Simulation summary

When RbHS (P4/nmm) (start: HSE06) is calculated with derived from G0W0 from HSE06, the G0W0 correction to the HSE06 band gap is 1.77 eV.
We ran derived from G0W0 from HSE06 on Ca$_{3}$PCl$_{3}$ perovskite and found that its G0W0 correction to the HSE06 band gap is 1.30 eV.
When Cs$_{2}$PbF$_{6}$ (P$\bar{3}$m1) is calculated with derived from G0W0 from HSE06, the G0W0 correction to the HSE06 band gap is 2.23 eV.
When Rb$_{7}$Br$_{9}$ (P2/m) (start: HSE06) is calculated with derived from G0W0 from HSE06, the G0W0 correction to the HSE06 band gap is 1.84 eV.
We ran derived from G0W0 from HSE06 on K$_{2}$CS$_{3}$·2H$_{2}$O (P1) and found that its G0W0 correction to the HSE06 band gap is 1.66 eV.
When Cs$_{2}$PbO$_{3}$ (Cmcm) is calculated with derived from G0W0 from HSE06, the G0W0 correction to the HSE06 band gap is 0.89 eV.
We ran derived from G0W0 from HSE06 on InCl (indium(I) chloride) (Fm$\bar{3}$m) (start: HSE06) and found that its G0W0 correction to the HSE06 band gap is 0.99 eV.
When K$_{4}$As$_{2}$O$_{7}$Br$_{2}$ (C2) is calculated with derived from G0W0 from HSE06, the G0W0 correction to the HSE06 band gap is 1.70 eV.
We ran derived from G0W0 from HSE06 on K$_{2}$Sr$_{2}$NF$_{3}$ (R$\bar{3}$m) (start: HSE06) and found that its G0W0 correction to the HSE06 band gap is 1.12 eV.
When Cs$_{2}$SrH$_{4}$ (I4/mmm) (start: HSE06) is calculated with derived from G0W0 from HSE06, the G0W0 correction to the HSE06 band gap is 1.75 eV.
We ran derived from G0W0 from HSE06 on CsH$_{3}$ (R3m) (start: HSE06) and found that its G0W0 correction to the HSE06 band gap is 1.63 eV.
When K$_{9}$(CN$_{2}$)$_{4}$(N$_{3}$) (P$\bar{1}$) (start: HSE06) is calculated with derived from G0W0 from HSE06, the G0W0 correction to the HSE06 band gap is 1.79 eV.
We ran derived from G0W0 from HSE06 on CaO$_{2}$ (calcium peroxide) (Immm) (start: HSE06) and found that its G0W0 correction to the HSE06 band gap is 1.96 eV.
We ran derived from G0W0 from HSE06 on TlIO$_{4}$ (thallium periodate) (I4$_{1}$/a) and found that its G0W0 correction to the HSE06 band gap is 1.53 eV.
When KTlH$_{4}$ (I4$_{1}$/a) (start: HSE06) is calculated with derived from G0W0 from HSE06, the G0W0 correction to the HSE06 band gap is 1.57 eV.
We ran derived from G0W0 from HSE06 on CsAuS (Cmcm) and found that its G0W0 correction to the HSE06 band gap is 0.94 eV.
We ran derived from G0W0 from HSE06 on LiCaBi (Pnma) and found that its G0W0 correction to the HSE06 band gap is 0.46 eV.
When BaH$_{2}$ (barium hydride) (P4$_{2}$/mnm) (start: HSE06) is calculated with derived from G0W0 from HSE06, the G0W0 correction to the HSE06 band gap is 1.70 eV.
We ran derived from G0W0 from HSE06 on CsRb2KS4 (C2) and found that its G0W0 correction to the HSE06 band gap is 1.48 eV.
We ran derived from G0W0 from HSE06 on RbSrAs (P4/nmm) (start: HSE06) and found that its G0W0 correction to the HSE06 band gap is 0.62 eV.
We ran derived from G0W0 from HSE06 on CsSrH$_{3}$ (Pm$\bar{3}$m) (start: HSE06) and found that its G0W0 correction to the HSE06 band gap is 1.82 eV.
When CsBaPoF (P4/nmm) (start: HSE06) is calculated with derived from G0W0 from HSE06, the G0W0 correction to the HSE06 band gap is 0.83 eV.
We ran derived from G0W0 from HSE06 on ThZrCl$_{8}$ (I$\bar{4}$) (start: HSE06) and found that its G0W0 correction to the HSE06 band gap is 1.20 eV.
We ran derived from G0W0 from HSE06 on K$_{2}$COS$_{2}$·2H$_{2}$O (P1) and found that its G0W0 correction to the HSE06 band gap is 1.95 eV.
We ran derived from G0W0 from HSE06 on LaMoO$_{4}$Br (Pc) and found that its G0W0 correction to the HSE06 band gap is 1.48 eV.
We ran derived from G0W0 from HSE06 on Tl2TeBr2Cl4 (I4/m) and found that its G0W0 correction to the HSE06 band gap is 0.87 eV.
When Ba4(Se2)(SeH)2F4 (I4/mmm) is calculated with derived from G0W0 from HSE06, the G0W0 correction to the HSE06 band gap is 1.43 eV.
We ran derived from G0W0 from HSE06 on LiCaAs (Pnma) (start: HSE06) and found that its G0W0 correction to the HSE06 band gap is 0.60 eV.
We ran derived from G0W0 from HSE06 on KCaBi (P4/nmm) (start: HSE06) and found that its G0W0 correction to the HSE06 band gap is 0.48 eV.
When Rb$_{2}$OsO$_{2}$Br$_{4}$ (I4/mmm) is calculated with derived from G0W0 from HSE06, the G0W0 correction to the HSE06 band gap is 1.39 eV.
When Bi4TaO8Cl (P4/mmm) is calculated with derived from G0W0 from HSE06, the G0W0 correction to the HSE06 band gap is 0.32 eV.
When K2PdI3Cl (Amm2, orthorhombic) is calculated with derived from G0W0 from HSE06, the G0W0 correction to the HSE06 band gap is 1.42 eV.